Simulation summary

Formula; System; Functional; Shift in the cell's dipole toward the vacuum after the step and purge of any gaseous product, referenced to the pre-step surface [e Å]
α-cristobalite SiO₂(101) at a hydroxyl coverage of 4.9 nm⁻² (one OH per silanol Si); reaction O-H* + SiCl4 + NMe3 → O-SiCl3* + NMe3·HCl (first ligand exchange), 1.63 nm² surface cell; r²SCAN+rVV10; 0.05